Simulation summary

- Cs3RhF6 [C2/m, monoclinic], +2% [010] uniaxial strain: B3PW91 theoretical electronic band gap 4.78 eV
- hexagonal La2O2S [P-3m1]: MACE-MPA-0 (machine-learned potential) lowest zone-center optical phonon frequency (negative if imaginary) 86.29 cm-1
- YPdHg [P-62m, hexagonal], same cell size and shape as YPdTl: TM electronic DOS in a window of about ±0.2 eV centered on the Fermi energy 0.791 states/eV per atom
- Ag5Zn2 [I4/mmm]: MACE-MPA-0 (machine-learned potential) elastic tensor component C44 37.24 GPa, ν_VRH 0.362, polycrystalline longitudinal sound velocity 3.417 km/s, vt (polycrystal) 1.589 km/s, Debye temperature ΘD from the average sound velocity 207.1 K